Calculated properties

| crystal | symmetry | theory | remark | energy of mixing from Ti3Si and Cr3Si in the Pm-3n structure [meV/atom] |
|---|---|---|---|---|
| TiCr₅Si₂ | P4̄m2, #115 | WC | doubtful: it includes the strain energy of another functional's geometry | -8.493 |
| Ti₃Cr₃Si₂ | R32, #155 | RPA@r2SCAN | - | -1.428 |